Calculated properties

formula, system, method, remark, result
"InGaZnO4 (amorphous, low density, 5.24 g/cm³)", "O atom (neighbours Ga at 1.83 Å (which has 4 O), Zn at 2.03 Å (4 O), In at 2.10 Å (5 O)), no defects, quench #1", r2SCAN ΔSCF, not checked against measurements; a learned potential made the glass, O 1s binding energy relative to the average for oxygen in the defect-free film -0.08 eV
TiN(001)/a-HfO2/TiN(001) MIM structure with 5.2 added oxygen atoms per nm², O atom (bonded to 1 Al at 1.76 Å and 2 Hf at 2.03 to 2.08 Å; bonded to the added Al; 4.0 Å into the amorphous HfO2 from the electrode's outer plane) at Al on Hf's site (3.1 Å into the amorphous HfO2 from the electrode's outer plane) in a stack, r2SCAN ΔSCF, "atoms' shifts narrowly missed their lab check; one small model of the interface; the stack has a lower, rebuilt form; includes a wider rearrangement of the stack; the shift's zero is unsure by a few tenths of an eV", O 1s CLS vs. the mean BE 3–5.5 Å from the metal in defect-free a-HfO2 -0.38 eV
"(111)-oriented CoSi2 with a bare surface ending in the atomic planes Si, Co, Si", "O atom (bonded to O, and to Si of the surface; one of 2 alike) of intact adsorbed O2, coverage = 0.91/nm2", PBEsol ΔSCF on r2SCAN+rVV10 geometries, "not checked against measurements; at best metastable, as a reacted form is lower; a bond of the surface opens", XPS chemical shift of O 1s vs. O bonded to 2 H in H2O(g) (adsorbate-free surface work function added) -3.80 eV
"bare Si(100), with buckled dimers (p(2×2))", "O atom (bonded to C, and to Si of the surface) of intact adsorbed HCHO, coverage 0.85 per nm²", r2SCAN ΔSCF on r2SCAN+rVV10 geometries, not checked against measurements, "O 1s BE shift (reference: O attached to C in HCHO vapor) -3.25 eV; initial-state contribution to the O 1s core-level shift relative to O bonded to C in gas-phase HCHO 0.06 eV; O 1s core-level shift minus its initial-state part, relative to O bonded to C in gas-phase HCHO -3.31 eV"
"metal-insulator-metal stack (amorphous Al2O3, Mo(110) electrodes, O excess of 6.2 atoms/nm²)", O atom (bonded to 3 Al at 1.77 to 2.07 Å; 1.7 Å from the defect's centre; 3.1 Å into the amorphous Al2O3 from the electrode's outer plane) at an O vacancy (3.9 Å into the amorphous Al2O3 from the electrode's outer plane) in a stack, r2SCAN ΔSCF, "atoms' shifts narrowly missed their lab check; one small model of the interface; the stack has a lower, rebuilt form; includes a wider rearrangement of the stack; the shift's zero is unsure by a few tenths of an eV", O 1s CLS vs. the mean BE 3–5.5 Å from the metal in defect-free a-Al2O3 -0.09 eV
non-crystalline Al2O3 carrying 7.2 fluorine atoms per nm² of surface, "O atom (bonded to C) of intact adsorbed CoCp(CO)2, coverage = 0.90/nm2", r2SCAN ΔSCF on r2SCAN+rVV10 geometries, "not checked against measurements; one small patch, and a learned potential made the glass; the surface is metastable, as it has a lower form; a bond of the surface opens", core-level O 1s binding-energy shift (relative to O bonded to C in gaseous CoCp(CO)2) 0.66 eV; initial-state part of the O 1s shift (relative to O bonded to C in gaseous CoCp(CO)2) 1.37 eV; final-state (screening) part of the O 1s shift (relative to O bonded to C in gaseous CoCp(CO)2) -0.71 eV
orthorhombic Hf0.5Zr0.5O2(100)/amorphous SiO2 stack, O atom (bonded to 2 Si at 1.62 to 1.63 Å with an angle of 143°; 5.2 Å from the defect's centre; 4.5 Å into the amorphous SiO2 from the interface) at an O vacancy (charge 0; 4.6 Å into the amorphous SiO2 from the interface) in a stack, PBEsol ΔSCF on HSE06 geometries, atoms' shifts narrowly missed their lab check; one small model of the interface; the alloy is an ordered stand-in, O 1s binding energy shift with respect to the same atom without the defect -0.03 eV; O 1s initial-state shift referenced to the same atom without the defect -0.06 eV; final-state contribution to the O 1s core-level shift relative to the same atom without the defect 0.03 eV
amorphous Ga-Zn oxide (Ga:Zn = 1:5), "O atom (neighbours Zn at 1.93 Å (which has 4 O), Zn at 1.94 Å (4 O), Zn at 1.96 Å (4 O), Zn at 2.06 Å (5 O); 3.55 Å from the defect) at an O vacancy (charge 0; the missing O was bonded to 4 Zn; nearest metals Zn at 1.5 Å, Zn at 1.6 Å, Zn at 2.3 Å, Zn at 2.4 Å and Zn at 3.6 Å)", HSE06 ΔSCF on r2SCAN geometries, not checked against measurements; a learned potential made the glass, O 1s binding energy relative to the average for oxygen in the defect-free film -0.51 eV
amorphous In-Ga-Zn oxide (In:Ga:Zn = 10:1:1), "O atom (neighbours In at 2.11 Å (which has 5 O), In at 2.23 Å (4 O), In at 2.25 Å (5 O), In at 2.34 Å (5 O); 2.09 Å from the defect) at an O vacancy (charge +2; the missing O was bonded to 4 In; nearest metals In at 2.1 Å, In at 2.3 Å, In at 2.7 Å, In at 2.9 Å and In at 3.2 Å)", LAK ΔSCF on r2SCAN geometries, "not checked against measurements; a learned potential made the glass; without the cell's charged background, about 0.2 eV higher per unit of positive charge", O 1s binding energy relative to the average for oxygen in the defect-free film 0.65 eV
orthorhombic Hf0.5Zr0.5O2(100)/amorphous Al2O3 stack, O atom (bonded to 2 Al at 1.75 to 1.84 Å and 1 Hf at 2.28 Å; 0.8 Å into the amorphous Al2O3 from the interface) in a stack, PBEsol ΔSCF on HSE06 geometries, atoms' shifts narrowly missed their lab check; one small model of the interface; the alloy is an ordered stand-in; includes this model's interface dipole, ΔEB(O 1s) relative to the average in the orthorhombic Hf0.5Zr0.5O2 interior 0.45 eV; initial-state part of the O 1s shift (relative to the mean line inside the orthorhombic Hf0.5Zr0.5O2) -0.24 eV; final-state (screening) part of the O 1s shift (relative to the mean line inside the orthorhombic Hf0.5Zr0.5O2) 0.69 eV
amorphous indium gallium zinc oxide with an atomic ratio of In:Ga:Zn = 2:2:1, "O atom (of a hydroxyl; neighbours In at 2.08 Å (which has 5 O), In at 2.26 Å (6 O), In at 2.59 Å (5 O); H at 0.986 Å; 0.99 Å from the defect) at interstitial H (charge -1; as a hydroxyl; nearest metals In at 2.6 Å, In at 2.6 Å, In at 2.7 Å, Ga at 2.8 Å and In at 2.8 Å)", LAK ΔSCF on r2SCAN geometries, "a learned potential made the glass; it may ionize in a larger cell; metals trap two of the electrons, and in HSE06 such forms are almost never as stable as charge +1; without the cell's charged background, about 0.2 eV higher per unit of positive charge", O 1s binding energy relative to the average for oxygen in the defect-free film 1.06 eV
a-Ga2O3, "O atom (neighbours Ga at 1.87 Å (which has 5 O), Ga at 1.89 Å (5 O), Ga at 1.89 Å (4 O); 2.71 Å from the defect) at an O vacancy (charge +2; the missing O was bonded to 3 Ga; nearest metals Ga at 1.9 Å, Ga at 2.1 Å, Ga at 2.3 Å, Ga at 3.0 Å and Ga at 3.1 Å)", r2SCAN ΔSCF, "not checked against measurements; a learned potential made the glass; includes a lasting rearrangement of the glass; without the cell's charged background, about 0.2 eV higher per unit of positive charge", O 1s binding energy relative to the average for oxygen in the defect-free film 0.24 eV
amorphous indium gallium zinc oxide with an atomic ratio of In:Ga:Zn = 1:2:1, "O atom (neighbours Ga at 1.89 Å (which has 4 O), Ga at 1.91 Å (5 O), Zn at 2.14 Å (4 O), In at 2.29 Å (6 O)), no defects, quench #3", LAK ΔSCF on r2SCAN geometries, not checked against measurements; a learned potential made the glass, O 1s binding energy relative to the average for oxygen in the defect-free film 0.62 eV
clean RuAl(110) surface, "O atom (in C4H10AlO; bonded to C and Al, and to Al of the surface) of reacted AlMe2(OiPr) (split into C4H10AlO (on Al and Ru) and CH3 (on Ru)), coverage = 1.00/nm2", PBEsol ΔSCF on r2SCAN+rVV10 geometries, not checked against measurements; other products may be lower, "core-level O 1s binding-energy shift (relative to O bonded to C and Al in gaseous AlMe2(OiPr), after adding the adsorbate-free surface's work function) -0.49 eV"
bixbyite diindium trioxide, "complex of a native O interstitial and a Hf dopant on an In site, charge -1, on the In site with 6 O at 2.13 to 2.23 Å, atom: O with 1 Hf at 2.02 Å, 3 In at 2.14 to 2.38 Å and 4 O at 2.46 to 2.58 Å, part of the defect", PBEsol ΔSCF on r2SCAN geometries, such values missed their lab check, O 1s core-level shift relative to the perfect crystal -1.33 eV
amorphous indium gallium zinc oxide with an atomic ratio of In:Ga:Zn = 4:2:3, "O atom (neighbours Zn at 1.91 Å (which has 4 O), Zn at 1.94 Å (4 O), In at 2.01 Å (5 O); 3.25 Å from the defect) at an O vacancy (charge +2; the missing O was bonded to 1 In, 1 Ga and 1 Zn; nearest metals Zn at 2.2 Å, In at 2.2 Å, Ga at 2.3 Å, Zn at 3.3 Å and In at 3.4 Å)", LAK ΔSCF on r2SCAN geometries, "not checked against measurements; a learned potential made the glass; without the cell's charged background, about 0.2 eV higher per unit of positive charge", O 1s binding energy relative to the average for oxygen in the defect-free film -1.02 eV
SiO2/Si(111) stack, O atom (bonded to 2 Si at 1.60 to 1.72 Å with an angle of 129°; 2.3 Å from the defect's centre; 1.0 Å into the amorphous SiO2 from the interface) at interstitial H (charge -1; 0.5 Å into the amorphous SiO2 from the interface) in a stack, PBEsol ΔSCF on HSE06 geometries, atoms' shifts narrowly missed their lab check; one small model of the interface, O 1s binding energy shift with respect to the same atom without the defect -1.08 eV; O 1s initial-state shift referenced to the same atom without the defect -0.91 eV; final-state contribution to the O 1s core-level shift relative to the same atom without the defect -0.17 eV
clean (110) surface of tungsten, "O atom (bonded to C; one of 3 alike) of intact adsorbed Mo(CO)6, coverage = 0.88/nm2", RPBE ΔSCF on r2SCAN+rVV10 geometries, "not checked against measurements; at best metastable, as a reacted form is lower; a charge-transfer final state, so the main line may lie higher", O 1s XPS chemical shift (work function of the adsorbate-free surface added) from O bound to C in gas-phase molybdenum hexacarbonyl -2.14 eV
amorphous HfO2 film on amorphous InGaZn4O7, O atom (bonded to 2 Zn at 1.99 to 2.04 Å and 2 In at 2.22 to 2.29 Å; 6.0 Å into the amorphous InGaZn4O7 from the interface) in a stack, r2SCAN ΔSCF on HSE06 geometries, atoms' shifts narrowly missed their lab check; one small model of the interface, ΔBE(O 1s) vs. the amorphous InGaZn4O7 interior mean -0.47 eV
amorphous Al2O3 on amorphous SiO2, O atom (bonded to 1 Si at 1.60 Å and 1 Al at 1.76 Å with an angle of 143°; 1.4 Å into the amorphous SiO2 from the interface) in a stack, PBEsol ΔSCF on HSE06 geometries, atoms' shifts narrowly missed their lab check; one small model of the interface; includes this model's interface dipole, ΔBE(O 1s) vs. the amorphous Al2O3 interior mean -0.58 eV; initial-state contribution to the O 1s core-level shift relative to the mean line inside the amorphous Al2O3 -0.88 eV; screening contribution to the O 1s binding energy shift relative to the average in the amorphous Al2O3 interior 0.30 eV
amorphous indium gallium zinc oxide with an atomic ratio of In:Ga:Zn = 4:1:1, O atom (of those within 4 Å) whose 1s level changes most at an O vacancy holding one H (charge +1), LAK ΔSCF on r2SCAN geometries, "not checked against measurements; a learned potential made the glass; without the cell's charged background, about 0.2 eV higher per unit of positive charge; some sites include a lasting rearrangement of the glass", "O 1s BE shift vs. the defect-free film's O mean (average of 12 sites) 0.35 eV; O 1s binding energy minus its mean over O atoms in the defect-free film, lowest of 12 sites -0.11 eV; O 1s binding energy minus its mean over O atoms in the defect-free film, highest of 12 sites 0.90 eV"
a-Al2O3 on monolayer WSe2, O atom (bonded to 2 H at 0.96 to 1.01 Å and 1 Al at 1.91 Å; 0.9 Å into the amorphous Al2O3 from the interface) in a stack, r2SCAN ΔSCF on HSE06+D3(BJ) geometries, atoms' shifts narrowly missed their lab check; one small model of the interface, ΔBE(O 1s) vs. the amorphous Al2O3 interior mean 2.14 eV
hydroxylated hexagonal La2O3(0001) (10.0 OH/nm²), "surface O atom (bonded to H and 3 La, and to Hf of the adsorbate; donating an H bond to N; 0.1 Å below the adsorbate-free surface's top heavy atom) beside the adsorbed product of the step O-H* + Hf(NMe2)4 → O-Hf(NMe2)3* + HNMe2, coverage = 0.83/nm2", r2SCAN ΔSCF on r2SCAN+rVV10 geometries, "its lab check passed, but had no case like this; one of several forms of this termination; the surface is metastable, as it has a lower form; the substrate's O line converged slowly; the product may have lower forms; a little less sure, as it converged slowly", O 1s core-level shift with respect to the substrate line 2.14 eV; relaxation contribution to the O 1s chemical shift with respect to the substrate peak 1.12 eV
amorphous In-Ga-O with In:Ga = 1:1, "O atom (neighbours Ga at 1.84 Å (which has 4 O), Ga at 1.92 Å (4 O), In at 2.25 Å (6 O); 2.44 Å from the defect) at interstitial H (charge -1; as H on metal; nearest metals Ga at 1.6 Å, Ga at 2.5 Å, Ga at 2.5 Å, In at 2.9 Å and Ga at 3.2 Å)", r2SCAN ΔSCF, "not checked against measurements; a learned potential made the glass; usually not the lowest form at this charge; without the cell's charged background, about 0.2 eV higher per unit of positive charge", O 1s binding energy relative to the average for oxygen in the defect-free film 0.33 eV